InTe (010) surface (space group C2/m), 6.7 Å film
functional: SevenNet-0 (machine-learned potential)
γ_surf: 0.22 J m-2

Al6MoTi (010) surface (space group C2/m), 5.7 Å film
functional: r2SCAN+D3(BJ)-ATM
remark: doubtful: it includes the strain energy of another functional's geometry
γ_surf: 2.21 J m-2

IrCuAl2 (space group P63mc), (10-10) surface, 7.2 Å film
functional: PBEsol
γ_surf: 2.02 J m-2

HgMgTe3Zn (100) surface (space group Imm2), 8.9 Å film
functional: PBE
remark: doubtful: it includes the strain energy of another functional's geometry
γ_surf: 0.20 J m-2

PtNiSi2 (space group Pmc21), (010) surface, 11.7 Å film
functional: LDA
γ_surf: 2.61 J m-2

Al2GaNi2 (11-20) surface (space group P3m1), 6.0 Å film
functional: SevenNet-0 (machine-learned potential)
γ_surf: 1.13 J m-2

AgIn4Ni (100) surface (space group I422), 6.8 Å film
functional: PBE
γ_surf: 0.46 J m-2

B2FeNi (010) surface (space group Pmc21), 11.7 Å film
functional: PBEsol
γ_surf: 3.08 J m-2